Within binary-encounter-Bethe (BEB) theory on Hartree-Fock orbitals with an ωB97M-V threshold, gaseous AlMe2(CF3) (name: dimethyl(trifluoromethyl)aluminium) (remark: not checked against measurements) is found to have a σ$_{max}$ (total electron-impact ionization) of 12.4 Å² and an energy of the electron-impact ionisation cross-section maximum of 88 eV.
the reaction CH3CH(CH3)CHC(CH3)CH3* → CH3C(CH3)CHC(CH3)CH3* + H* on Ru(0001) was studied in rev-vdW-DF2 (remark: not checked against measurements), where its reaction energy for separately adsorbed reactants and products equals -0.55 eV.
An O atom (bonded to 1 In, 2 Ga and 1 Zn at 1.92 to 2.15 Å) in InGaZnO$_{4}$ (amorphous) (defect-free, quenched sample 5) was studied in r2SCAN with semicore states (remark: such values missed their lab check; a learned potential made the glass), where its electric quadrupole coupling constant C_Q of the O-17 nucleus equals 1.44 MHz.
SiCl$_{3}$I* dissociation to SiCl$_{2}$I* + Cl* over Si-terminated HfSi(210) (lattice constants b < c < a) was studied in RPBE//rev-vdW-DF2 (remark: it probably has a faster way to split; no saddle was found on the path; the top lies below the separated reactants or products), where its top of the proposed energy profile, with the gas-phase reactant as the zero of energy equals -0.79 eV.